Zn₃MgC₄N₈ [R3̄m, no. 166]
functional: DFT (PBEsol)
formation energy: -0.19 eV per atom

LiNbO3-type zinc metagermanate, Sn_Ge, on 1 of 8 sublattice sites
functional: TM
theoretical widest gap near the Fermi level: 1.845 eV
theoretical gap between filled and empty levels: 1.845 eV

Sc3SiSe [P21/m], (001) surface, 15.1 Å film
functional: DFT (PBEsol)
density of states within about 0.2 eV of the Fermi level: 0.824 states/eV per atom

Ti₂FeSi₂ [C2/m, no. 12]
functional: DFT (PBEsol)
theoretical band gap: 0.00 eV

SnPt₅ [Cmmm, no. 65], V_Pt× (site 1 of 3), 36-atom host supercell
functional: DFT (r2SCAN)
density of states within about 0.4 eV of the Fermi level: 0.700 states/eV per atom

K₂RbI₃ [P3̄m1, no. 164], (112̄0) surface, d_slab = 12.6 Å
functional: DFT (PBEsol)
ionization potential: 5.30 eV

GdRbO₂ [R3̄m, no. 166]
functional: PBEsol+SOC
net magnetic moment: 1.74 μB per atom

LaCuS2 [P21/c], Sb substituting for S (3-fold site), 1 in 16
functional: DFT (r2SCAN)
substitution energy: 2.77 eV